O11Sn4Sr4 in P1, No. 1 | DFT-r2SCAN | average atomic basin volume of strontium from Bader analysis 16.5 Å³ | average atomic basin volume of tin from Bader analysis 12.6 Å³ | average atomic basin volume of oxygen from Bader analysis 13.9 Å³
Ba2Cl7Sc in P2_1/c, No. 14 | r2SCAN+rVV10 | average atomic basin volume of barium from Bader analysis 26.7 Å³ | average atomic basin volume of scandium from Bader analysis 9.5 Å³ | average atomic basin volume of chlorine from Bader analysis 30.3 Å³
Ag3AuBa2 in Fmmm, No. 69 | DFT-r2SCAN | average atomic basin volume of barium from Bader analysis 28.3 Å³ | average atomic basin volume of silver from Bader analysis 28.9 Å³ | average atomic basin volume of gold from Bader analysis 32.8 Å³
Au6ScY2 in C2/m, No. 12 | DFT-r2SCAN | average atomic basin volume of yttrium from Bader analysis 14.1 Å³ | average atomic basin volume of scandium from Bader analysis 11.0 Å³ | average atomic basin volume of gold from Bader analysis 24.0 Å³
B2Ir2Tb in Fddd, No. 70 | DFT-r2SCAN | average atomic basin volume of terbium from Bader analysis 16.3 Å³ | average atomic basin volume of iridium from Bader analysis 19.8 Å³ | average atomic basin volume of boron from Bader analysis 8.5 Å³
Co6Fe5Rh in Cmmm, No. 65 | DFT-r2SCAN | average atomic basin volume of iron from Bader analysis 10.9 Å³ | average atomic basin volume of cobalt from Bader analysis 11.6 Å³ | average atomic basin volume of rhodium from Bader analysis 15.6 Å³
Cd(HSO4)2 in P21/c | r2SCAN+rVV10 | average atomic basin volume of cadmium from Bader analysis 14.2 Å³ | average atomic basin volume of hydrogen from Bader analysis 1.4 Å³ | average atomic basin volume of sulfur from Bader analysis 3.5 Å³ | average atomic basin volume of oxygen from Bader analysis 15.2 Å³
Cr2LaNaO8 in I-4m2, No. 119 | DFT-r2SCAN | average atomic basin volume of sodium from Bader analysis 8.5 Å³ | average atomic basin volume of lanthanum from Bader analysis 18.0 Å³ | average atomic basin volume of chromium from Bader analysis 7.1 Å³ | average atomic basin volume of oxygen from Bader analysis 16.7 Å³
BaFeIrO6 in P312, No. 149 | r2SCAN+U | average atomic basin volume of barium from Bader analysis 25.7 Å³ | average atomic basin volume of iron from Bader analysis 7.6 Å³ | average atomic basin volume of iridium from Bader analysis 10.4 Å³ | average atomic basin volume of oxygen from Bader analysis 15.1 Å³
Ca2IrSi in Amm2, No. 38 | DFT-r2SCAN | average atomic basin volume of calcium from Bader analysis 15.3 Å³ | average atomic basin volume of iridium from Bader analysis 39.9 Å³ | average atomic basin volume of silicon from Bader analysis 26.1 Å³
Mg2Pd9Sn in P4/mmm | DFT-r2SCAN | average atomic basin volume of magnesium from Bader analysis 5.4 Å³ | average atomic basin volume of palladium from Bader analysis 17.8 Å³ | average atomic basin volume of tin from Bader analysis 15.2 Å³
Sr4AuGa in C2/c | DFT-r2SCAN | average atomic basin volume of strontium from Bader analysis 28.5 Å³ | average atomic basin volume of gold from Bader analysis 50.4 Å³ | average atomic basin volume of gallium from Bader analysis 64.0 Å³
C4H12N6O4S2 in C2/c | r2SCAN+rVV10 | average atomic basin volume of carbon from Bader analysis 7.1 Å³ | average atomic basin volume of hydrogen from Bader analysis 2.0 Å³ | average atomic basin volume of oxygen from Bader analysis 19.0 Å³ | average atomic basin volume of nitrogen from Bader analysis 14.0 Å³ | average atomic basin volume of sulfur from Bader analysis 25.2 Å³
HfPt2Sc in Cmcm, No. 63 | DFT-r2SCAN | average atomic basin volume of scandium from Bader analysis 9.7 Å³ | average atomic basin volume of hafnium from Bader analysis 13.5 Å³ | average atomic basin volume of platinum from Bader analysis 24.7 Å³
IrSn3Sr3 in C2/m, No. 12 | DFT-r2SCAN | average atomic basin volume of strontium from Bader analysis 21.3 Å³ | average atomic basin volume of iridium from Bader analysis 32.0 Å³ | average atomic basin volume of tin from Bader analysis 38.6 Å³
AgHgS in C2/m, No. 12 | r2SCAN+rVV10 | average atomic basin volume of silver from Bader analysis 20.7 Å³ | average atomic basin volume of mercury from Bader analysis 25.4 Å³ | average atomic basin volume of sulfur from Bader analysis 23.0 Å³